First-principles data

Q: What does r²SCAN give for MgCu2SiS2Se2 (space group Fmm2)?
A: The bulk modulus B$_0$ is 73 GPa.